{"formula": "LiSrP", "sg": "P4/nmm", "xc": "DFT (r2SCAN)", "hole effective mass (harmonic mean over directions) [mₑ]": 0.369}
{"formula": "TlHF₂", "sg": "No. 166", "xc": "DFT-PBEsol", "relative permittivity ε_r (electronic contribution, averaged over directions)": 2.465, "mean long-wavelength refractive index": 1.570, "Δn (n_e − n_o)": -0.032}
{"formula": "ordered ZrTa₀.₅Nb₂.₅O₆", "sg": "No. 1", "xc": "DFT (r2SCAN)", "mass density [g/cm³]": 6.028, "mean distance to the closest neighbouring atom [Å]": 2.050, "a-axis length [Å]": 6.763, "lattice parameter b [Å]": 6.769, "lattice parameter c [Å]": 6.778, "average distance from Nb to its 5 nearest neighbors [Å]": 2.142}
{"formula": "Hf₃VC₄", "sg": "No. 221", "xc": "DFT (r2SCAN)", "formation energy [eV/atom]": -0.87}